Simulation summary

SrZrF6 (space group Fm-3m); mBEEF; conduction-band effective mass: 0.70 m₀
InGa3Al4Sb8 (space group R3m); MVS; conduction-band effective mass: 0.16 m₀
LiHfPtIn (space group F-43m); WC; conduction-band effective mass: 1.27 m₀
Ti2Ge5C7 (space group No. 160); GFN1-xTB (tight binding); conduction-band effective mass: 2.50 m₀
Sr3SbBr3 (space group Pm-3m); DFT (PBEsol); conduction-band effective mass: 0.36 m₀
CaGa2Se2Te2 (space group Cccm); TASK; conduction-band effective mass: 0.35 m₀
Mg2LaTaO6 (magnesium lanthanum tantalum oxide) (space group No. 14); r2SCAN meta-GGA (remark: doubtful); conduction-band effective mass: 1.64 m₀
PbSiTeO6 (space group No. 149); mBJ; conduction-band effective mass: 0.58 m₀
ReAlGe (space group P4/nmm); r2SCAN meta-GGA; conduction-band effective mass: 0.41 m₀
Sr2CaSbBr2Cl (space group No. 123); rMGGAC (remark: doubtful: the run may have ended in a false, metastable or unconverged electronic or spin state); conduction-band effective mass: 0.44 m₀
MoWO6 (molybdenum tungsten oxide) (space group No. 2); DFT-LDA; conduction-band effective mass: 0.71 m₀
LuNbO4 (lutetium niobium oxide) (space group No. 14); r2SCAN meta-GGA (remark: doubtful); conduction-band effective mass: 0.70 m₀